formula, system, theory, remark, "E_slab+ads − E_slab − E_ads,free [eV]"
"AlEt3 adsorbed on bare α-quartz SiO2(0001), closed by siloxane bridges", "not dissociated, surface concentration 0.70E14 cm-2", RPBE-D3//r2SCAN+rVV10, "not checked against measurements; counts from the monomer, though the vapour can be largely dimers", -0.62